C₆H₆ overlayer on tetragonal WSi₂(112) with Si termination, simulation cell of 1.24 nm² in the surface plane by optB88-vdW//rev-vdW-DF2 (remark: not checked against measurements) => mean adsorption energy per adsorbate (negative if bound) (0.8 per nm²) -0.99 eV, mean adsorption energy per adsorbate (negative if bound) (1.6 per nm²) -0.92 eV
Mo/N-terminated β-Mo₂N(001) with an adsorbed layer of CO, simulation cell of 1.08 nm² in the surface plane by RPBE//rev-vdW-DF2 (remark: not checked against measurements; the surface itself rearranges; at best metastable in rev-vdW-DF2) => mean adsorption energy per adsorbate (negative if bound) (14.8 per nm²) -0.39 eV
AlF overlayer on Rh(111), simulation cell of 1.01 nm² in the surface plane by r2SCAN+rVV10//rev-vdW-DF2 (remark: not checked against measurements; lies above a mixture of thinner and denser layers in rev-vdW-DF2; the slab's lower magnetic state isn't used) => mean adsorption energy per adsorbate (negative if bound) (4.0 per nm²) -4.13 eV, mean adsorption energy per adsorbate (negative if bound) (6.0 per nm²) -4.06 eV, mean adsorption energy per adsorbate (negative if bound) (9.9 per nm²) -4.11 eV
NO adlayer on the Co/Si-terminated CoSi₂(110) surface, simulation cell of 1.21 nm² in the surface plane by rev-vdW-DF2 (remark: not checked against measurements; the surface itself rearranges) => mean adsorption energy per adsorbate (negative if bound) (10.7 per nm²) -2.00 eV, mean adsorption energy per adsorbate (negative if bound) (11.5 per nm²) -1.84 eV
adsorbed CH₃ on the Ru/Si-terminated (110) surface of CsCl-type RuSi, simulation cell of 0.97 nm² in the surface plane by RPBE//rev-vdW-DF2 (remark: not checked against measurements) => mean adsorption energy per adsorbate (negative if bound) (1.0 per nm²) -1.34 eV, mean adsorption energy per adsorbate (negative if bound) (4.1 per nm²) -1.35 eV, mean adsorption energy per adsorbate (negative if bound) (6.2 per nm²) -1.24 eV, mean adsorption energy per adsorbate (negative if bound) (7.2 per nm²) -1.23 eV, mean adsorption energy per adsorbate (negative if bound) (8.2 per nm²) -1.15 eV, mean adsorption energy per adsorbate (negative if bound) (9.3 per nm²) -1.02 eV
an adlayer of dmbd on Al-terminated RuAl(100), 1.61 nm² cell, dmbd: 2,3-dimethylbutadiene by r2SCAN+rVV10//rev-vdW-DF2 (remark: not checked against measurements; a forced packing, past saturation; lies above a mixture of thinner and denser layers in rev-vdW-DF2) => mean adsorption energy per adsorbate (negative if bound) (3.1 per nm²) -1.17 eV
adlayer of NO on the Si-terminated (111) surface of C54 TiSi₂, simulation cell of 1.36 nm² in the surface plane by r2SCAN+rVV10//rev-vdW-DF2 (remark: not checked against measurements; may be too high, as it was run without spin) => mean adsorption energy per adsorbate (negative if bound) (0.7 per nm²) -2.57 eV, mean adsorption energy per adsorbate (negative if bound) (2.9 per nm²) -2.55 eV, mean adsorption energy per adsorbate (negative if bound) (4.4 per nm²) -2.50 eV
an adlayer of AlCl on Ni(111), 0.85 nm² cell by r2SCAN+rVV10//rev-vdW-DF2 (remark: not checked against measurements) => mean adsorption energy per adsorbate (negative if bound) (1.2 per nm²) -3.30 eV, mean adsorption energy per adsorbate (negative if bound) (3.5 per nm²) -3.43 eV, mean adsorption energy per adsorbate (negative if bound) (4.7 per nm²) -3.45 eV, mean adsorption energy per adsorbate (negative if bound) (5.9 per nm²) -3.47 eV, mean adsorption energy per adsorbate (negative if bound) (7.1 per nm²) -3.51 eV, mean adsorption energy per adsorbate (negative if bound) (8.3 per nm²) -3.49 eV
AlF overlayer on Mo(110), simulation cell of 1.12 nm² in the surface plane by RPBE//rev-vdW-DF2 (remark: not checked against measurements) => mean adsorption energy per adsorbate (negative if bound) (0.9 per nm²) -2.29 eV, mean adsorption energy per adsorbate (negative if bound) (7.1 per nm²) -2.56 eV, mean adsorption energy per adsorbate (negative if bound) (10.7 per nm²) -2.55 eV, mean adsorption energy per adsorbate (negative if bound) (14.3 per nm²) -2.27 eV
NO/TaSi₂(101̄2) adlayer system with Si termination, simulation cell of 1.53 nm² in the surface plane by optB88-vdW//rev-vdW-DF2 (remark: not checked against measurements; the surface itself rearranges; at best metastable in rev-vdW-DF2; the program warned about an electronic state) => mean adsorption energy per adsorbate (negative if bound) (9.8 per nm²) -2.14 eV
CH₃(ads) on δ-Ni₂Si(100), Ni termination, axes chosen so that b < a < c, simulation cell of 1.05 nm² in the surface plane by RPBE//rev-vdW-DF2 (remark: not checked against measurements) => mean adsorption energy per adsorbate (negative if bound) (9.6 per nm²) -1.13 eV
an adlayer of NO on Ru(10-11), 0.93 nm² cell by RPBE//rev-vdW-DF2 (remark: a forced packing, past saturation) => mean adsorption energy per adsorbate (negative if bound) (16.2 per nm²) -1.21 eV
CO overlayer on Ir(111), simulation cell of 1.03 nm² in the surface plane by optB88-vdW//rev-vdW-DF2 => mean adsorption energy per adsorbate (negative if bound) (13.6 per nm²) -1.60 eV, mean adsorption energy per adsorbate (negative if bound) (15.5 per nm²) -1.45 eV
Ni/Si-terminated NiSi(010) surface with an adsorbed CO layer (lattice constants b < a < c), simulation cell of 1.16 nm² in the surface plane by RPBE//rev-vdW-DF2 (remark: not checked against measurements) => mean adsorption energy per adsorbate (negative if bound) (0.9 per nm²) -0.86 eV, mean adsorption energy per adsorbate (negative if bound) (3.5 per nm²) -0.79 eV, mean adsorption energy per adsorbate (negative if bound) (5.2 per nm²) -0.77 eV, mean adsorption energy per adsorbate (negative if bound) (6.9 per nm²) -0.72 eV, mean adsorption energy per adsorbate (negative if bound) (8.7 per nm²) -0.71 eV, mean adsorption energy per adsorbate (negative if bound) (10.4 per nm²) -0.53 eV
an adlayer of cod on Al/Ir-terminated IrAl(110), 1.02 nm² cell, cod: 1,5-cyclooctadiene by r2SCAN+rVV10//rev-vdW-DF2 (remark: not checked against measurements) => mean adsorption energy per adsorbate (negative if bound) (1.0 per nm²) -2.23 eV, mean adsorption energy per adsorbate (negative if bound) (2.0 per nm²) -1.76 eV, mean adsorption energy per adsorbate (negative if bound) (2.9 per nm²) -1.58 eV
an adlayer of cod on Pt(111), 1.69 nm² cell, cod: 1,5-cyclooctadiene by RPBE//rev-vdW-DF2 (remark: not checked against measurements; at best metastable in rev-vdW-DF2; a forced packing, past saturation) => mean adsorption energy per adsorbate (negative if bound) (4.7 per nm²) 2.92 eV
COD overlayer on Cu(111), 0.9 nm² cell, cod: 1,5-cyclooctadiene by optB88-vdW//rev-vdW-DF2 (remark: not checked against measurements) => mean adsorption energy per adsorbate (negative if bound) (1.1 per nm²) -0.85 eV, mean adsorption energy per adsorbate (negative if bound) (2.2 per nm²) -0.88 eV
CO adsorbed on Al-terminated θ-CuAl₂(001), simulation cell of 1.46 nm² in the surface plane by r2SCAN+rVV10//rev-vdW-DF2 (remark: not checked against measurements; the surface itself rearranges; lies above a mixture of thinner and denser layers in rev-vdW-DF2; may be too high, as it was run without spin) => mean adsorption energy per adsorbate (negative if bound) (2.7 per nm²) -0.99 eV, mean adsorption energy per adsorbate (negative if bound) (9.6 per nm²) -0.89 eV, mean adsorption energy per adsorbate (negative if bound) (16.4 per nm²) -0.54 eV
CO adlayer on the Al/Sc-terminated Al₃Sc(111) surface, simulation cell of 1.16 nm² in the surface plane by rev-vdW-DF2 (remark: not checked against measurements) => mean adsorption energy per adsorbate (negative if bound) (3.4 per nm²) -1.16 eV, mean adsorption energy per adsorbate (negative if bound) (5.2 per nm²) -1.10 eV, mean adsorption energy per adsorbate (negative if bound) (6.9 per nm²) -1.02 eV, mean adsorption energy per adsorbate (negative if bound) (8.6 per nm²) -0.93 eV, mean adsorption energy per adsorbate (negative if bound) (10.3 per nm²) -0.87 eV
NH₃/NbSi₂(101̄2) adlayer system with Si termination, simulation cell of 1.53 nm² in the surface plane by r2SCAN+rVV10//rev-vdW-DF2 (remark: not checked against measurements; the surface itself rearranges) => mean adsorption energy per adsorbate (negative if bound) (2.6 per nm²) -0.81 eV, mean adsorption energy per adsorbate (negative if bound) (3.9 per nm²) -0.73 eV
an adlayer of CH3 on Mo/Si-terminated tetragonal MoSi2(110), 1.25 nm² cell by rev-vdW-DF2 (remark: not checked against measurements; the surface itself rearranges) => mean adsorption energy per adsorbate (negative if bound) (8.8 per nm²) -1.90 eV, mean adsorption energy per adsorbate (negative if bound) (9.6 per nm²) -1.83 eV, mean adsorption energy per adsorbate (negative if bound) (10.4 per nm²) -1.71 eV
an adlayer of PF3 on Al/Ni-terminated NiAl(110), 0.94 nm² cell by rev-vdW-DF2 (remark: not checked against measurements; the surface itself rearranges; a forced packing, past saturation) => mean adsorption energy per adsorbate (negative if bound) (6.4 per nm²) -0.45 eV
AlF/Al₃Ta(110) adlayer system with Al termination, simulation cell of 1.4 nm² in the surface plane by optB88-vdW//rev-vdW-DF2 (remark: not checked against measurements; at best metastable in rev-vdW-DF2) => mean adsorption energy per adsorbate (negative if bound) (8.6 per nm²) -1.73 eV, mean adsorption energy per adsorbate (negative if bound) (12.9 per nm²) -1.64 eV
CO adlayer on the Co/Si-terminated CoSi(100) surface, simulation cell of 1.17 nm² in the surface plane by rev-vdW-DF2 (remark: not checked against measurements) => mean adsorption energy per adsorbate (negative if bound) (11.9 per nm²) -1.06 eV